First-principles data

Task: estimate the r2SCAN meta-GGA result for ZnIn9Bi2 in P4/mmm, #123.
Answer: volume 26.8 Å³ per atom

Task: estimate the r2SCAN meta-GGA result for CaYCu in I4mm.
Answer: absorption of a small sphere in water (400 to 700 nm) 36 μm²/μm³ and absorption of a small sphere in water (700 to 1350 nm) 6.8 μm²/μm³

Task: estimate the r2SCAN+U result for Tl4CaPu3O12 in Im-3m, #229.
Answer: mean Bader basin volume (Tl) 25.2 Å³, mean Bader basin volume (Ca) 12.2 Å³, mean Bader basin volume (Pu) 13.6 Å³ and mean Bader basin volume (O) 13.8 Å³

Q: What does r2SCAN meta-GGA give for GdP in Fm-3m?
A: The elastic constant (C11) is 201 GPa, the elastic constant (C12) is 27.1 GPa and the elastic constant (C44) is 47.8 GPa.

Q: What does r2SCAN meta-GGA give for LiAuSb in F-43m, #216?
A: The formation energy is -0.34 eV per atom.

Q: What does r2SCAN meta-GGA give for Hf8Bi in I4/mmm, #139?
A: The interband ε2 (0.5 eV) is 59, the interband ε2 (0.75 eV) is 47, the interband ε2 (1 eV) is 41, the interband ε2 (1.25 eV) is 38, the interband ε2 (1.5 eV) is 31 and the interband ε2 (2 eV) is 19.

Task: estimate the r2SCAN+U result for Tl3Mg2CoF9 in P-3m1, #164.
Answer: computed least direct gap 3.91 eV and computed band gap with spin-orbit coupling 3.88 eV

Q: What does r2SCAN+rVV10 give for Zr3SBr7 in P3m1, #156?
A: The nearest neighbours (Zr–S) is 2.51 Å and the nearest neighbours (Zr–Br) is 2.67 Å.